{"compound": "wurtzite AlN", "space_group": "P63mc", "system": "Re on Al's site, charge +3, spin 1/2, about Cs symmetry, nucleus: Al with 4 N at 1.84 to 1.98 Å, 3.22 Å from the atom with the most spin, mean of 2 alike", "method": "PBEsol on HSE06 geometries", "²⁷Al nuclear quadrupole coupling constant (NQCC) [MHz]": 11.0, "Voronoi spin population of the atom [electrons]": 0.011}
{"compound": "alpha-Al2O3", "space_group": "R-3c", "system": "C on Al's site next to C on O's site, charge 0, spin 1/2, about C1 symmetry, nucleus: Al with 5 O at 1.84 to 2.00 Å and 1 C at 2.06 Å, 2.06 Å from the atom with the most spin", "method": "PBEsol on HSE06 geometries", "²⁷Al nuclear quadrupole coupling constant (NQCC) [MHz]": -2.88, "Voronoi spin population of the atom [electrons]": 0.044}